Q: What does GGA-PBEsol give for Ti3NbC2N2 (space group R-3m, no. 166) (at 3 GPa)?
A: The density of states within about 0.2 eV of the Fermi level is 0.359 states/eV per atom.

Task: estimate the mBEEF result for infinite-layer YNiO2 (space group P4/mmm) (remark: doubtful).
Answer: net magnetic moment 0.24 μB/atom

Task: estimate the HSE06 hybrid DFT result for Sr2Sb3AsP2 (space group P1, no. 1).
Answer: calculated band gap 0.46 eV

Task: estimate the optB88-vdW result for Y3C (space group R-3m, no. 166).
Answer: density of states within about 0.2 eV of the Fermi level 1.115 states/eV per atom and mean Fermi velocity 1.880 10⁵ m/s

Q: What does HSE06 hybrid DFT give for ordered Zr0.75Ti0.25O2 (space group I-42m, no. 121)?
A: The volume is 11.0 Å³/atom.

Q: What does HSE06 hybrid DFT give for ScTaPt4Ga2 (space group P-6m2, no. 187) (at 9 GPa)?
A: The calculated band gap is 0.00 eV.

Q: What does GGA-PBEsol give for FrCrSe2 (space group R-3m, no. 166)?
A: The net magnetic moment is 0.75 μB/atom.

Task: estimate the DFT-LDA result for Au3Ga3S3Te2Se (space group Cm, no. 8).
Answer: density of states within about 0.4 eV of the Fermi level 0.264 states/eV per atom

Q: What does HSE06+D3(BJ) give for P2Te3 (space group C2/m, no. 12) (remark: doubtful)?
A: The calculated smallest direct gap is 0.603 eV.

Task: estimate the DFT-LDA result for Ag7Bi3 (space group C2/m, no. 12).
Answer: density of states within about 0.2 eV of the Fermi level 0.350 states/eV per atom

Q: What does r2SCAN+D4 give for C7H5NS5 (space group P-1) (-1.5% uniaxial strain along [100]) (remark: doubtful)?
A: The hole mass (harmonic mean over directions) is 1.708 m_e.

Q: What does BEEF-vdW give for C8H8OSe2 (space group P-1, no. 2)?
A: The hole mass (harmonic mean over directions) is 2.445 m_e.

Q: What does OFR2 give for V3PbC (space group Cmcm, no. 63) (at 8 GPa)?
A: The density of states within about 0.2 eV of the Fermi level is 0.630 states/eV per atom.

Task: estimate the GGA-PBEsol result for MnPd6In (space group Cmmm).
Answer: net magnetic moment 0.58 μB/atom

Q: What does GGA-PBEsol give for H2CdF4 (space group C2/m, no. 12) (at 5 GPa) (remark: doubtful)?
A: The hole mass (harmonic mean over directions) is 2.745 m_e.

Task: estimate the r2SCAN meta-GGA result for V5Ge3 (space group P63/mcm, no. 193) (+3% biaxial strain in the (0001) plane, other dimensions held) (remark: doubtful).
Answer: net magnetic moment 0.35 μB/atom